First-principles data

Formula	System	Theory	Remark	s contribution to the local spin moment in the PAW sphere [electrons]	p component of the local spin magnetization in the PAW sphere [electrons]
amorphous Ga2O3	O atom (neighbours Ga at 1.83 Å (which has 4 O), Ga at 1.87 Å (5 O), Ga at 2.21 Å (5 O); 2.31 Å from the defect) at interstitial H (charge 0; as unbonded H; nearest metals Ga at 2.4 Å, Ga at 2.4 Å, Ga at 2.5 Å, Ga at 2.7 Å and Ga at 3.0 Å)	HSE06 on r2SCAN geometries	a learned potential made the glass; this form is never the stable one in HSE06	0.004	0.051
amorphous In-Ga-Zn oxide (In:Ga:Zn = 2:1:1)	O atom (neighbours Ga at 1.81 Å (which has 3 O), In at 2.11 Å (5 O), In at 2.16 Å (7 O); 2.25 Å from the defect) at an O vacancy holding one H (charge 0; as H on metal; the missing O was bonded to 3 In and 1 Ga; nearest metals In at 1.8 Å, In at 2.4 Å, Ga at 2.5 Å, In at 3.5 Å and In at 3.6 Å)	LAK on r2SCAN geometries	a learned potential made the glass; this form is never the stable one in HSE06	0.005	0.085